First-principles data

Formula & Case & Theory & Remark & ⁷¹Ga C_Q [MHz] & Asymmetry η$_Q$ of the quadrupole coupling tensor \\
\hline
InGaZnO$_4$ quenched into the amorphous state at 3 K ps⁻¹ & Ga atom (with a share of the trapped electrons; neighbours O at 1.85, 1.89 and 1.91 Å; nearest metal Ga at 2.57 Å; 1.72 Å from the defect) at an O vacancy (charge 0; the missing O was bonded to 1 In and 2 Ga; nearest metals Ga at 1.5 Å, Ga at 1.7 Å, In at 2.4 Å, In at 3.2 Å and Ga at 3.6 Å) & LAK on r2SCAN geometries & such values missed their lab check; a learned potential made the glass & 15.9 & 0.27 \\